{"formula": "SrCu3Ga2", "sg": "Cmmm", "xc": "r²SCAN", "shear modulus [GPa]": 40, "Young's modulus [GPa]": 103}